First-principles data

## Mg5PdAu2 (space group Pbam)
DFT (r2SCAN) results
Vzz at the Pd nucleus: -1.50 ×10²¹ V/m²
η of the EFG at Pd: 0.53
magnitude of CQ(Pd): 24.0 MHz
highest Pd NQR frequency: 6.86 MHz